Calculated properties

| crystal | symmetry | method | shear modulus [GPa] | Young's modulus [GPa] |
|---|---|---|---|---|
| Cu2CdSiSe4 | #31 | r²SCAN+rVV10 | 25 | 68 |